compound & symmetry & case & functional & remark & result \\
\hline
CaBi2O4 & C2/c & Bi on Ca's site, site 8f at 0.21 0.21 0.34, in the growth that favours it most & r2SCAN with HSE06 band edges & further charges may be stable & formation energy with Fermi level at valence band top (charge +1) -2.31 eV \\
Bi₆O₁₂Se & #148 & O vacancy (VO), Wyckoff position 18f (0.04, 0.16, 0.89) & DD-RSH-CAM & further charges may be stable & transition level above valence band (+2/0) 1.78 eV; transition level below conduction band (+2/0) 1.83 eV \\
HfZrO4 & Pc & Ga on Hf's site next to Ta on Hf's site, an ordered alloy & HSE & some electrons of Ga_Hf–Ta_Hf(-5) may be the host's own; Ga_Hf–Ta_Hf(-5) may not be converged; the host may rearrange around Ga_Hf–Ta_Hf(-5); some electrons of Ga_Hf(-3) may be the host's own; the host may rearrange around Ga_Hf(-3); some electrons of Ta_Hf(-4) may be the host's own & binding energy (positive if they attract) (Fermi level at the conduction band's bottom) -0.83 eV \\
InGaAs2 & P-4m2 & Sb migration by the interstitial mechanism, ordered zinc-blende, charge +1 & HSE & The search reached its limit of time before it had tried every likely hop, so a lower path is likelier than usual & migration barrier (along [1 0 0]) 1.00 eV \\
strontium peroxide & #15 & O-site N (NO) & r2SCAN with HSE06 band edges & - & emission width at 300 K (hole capture at charge -1) 0.80 eV \\
2H-MoS2 & P63/mmc & N on S's site next to Ti on Mo's site & HSE & - & binding energy (positive if they attract) (N_S(0) + Ti_Mo(-1) → N_S–Ti_Mo(-1)) 0.31 eV; binding energy (positive if they attract) (N_S(-1) + Ti_Mo(-1) → N_S–Ti_Mo(-2)) -0.28 eV \\
NbNi₂S₃ & #11 & - & r2SCAN+rVV10 & - & layer spacing in the crystal 5.71 Å; shortest contact between layers 3.48 Å \\
MnSc₂Se₄ & #227 & (110) facet, outermost layer a half layer of Se, subsurface a half layer of Sc, a half layer of Se and MnScSe₂, from the bulk band edges & r²SCAN & - & electron affinity 4.6 eV \\
β-antimony tetroxide & - & O-site C (CO), Wyckoff position 8f (0.19, 0.45, 0.68) & r2SCAN with HSE06 band edges & - & transition level above valence band (0/-1) 1.69 eV; transition level below conduction band (0/-1) 1.82 eV; transition level above valence band (-1/-2) 2.37 eV; transition level below conduction band (-1/-2) 1.14 eV \\
In₆Sc₅Zr & #71 & (100) facet, outermost layer In6Sc5Zr, subsurface In6Sc5Zr & r²SCAN & - & surface energy 1.1 J/m² \\
NbS₄W & #6 & (001) facet, outermost layer 2 S, subsurface NbW & r2SCAN+rVV10 & - & mean surface energy 0.21 J/m²; cleavage energy 26.4 meV/Å²; mean tensile surface stress averaged over directions 0.0 N/m \\
Al₃BC₃ & #185 & B vacancy (VB), 4b position, fractional coordinates 1/3, 2/3, 0.26 & r2SCAN with HSE06 band edges & further charges may be stable & emission width at 300 K (hole capture at charge -1) 0.48 eV \\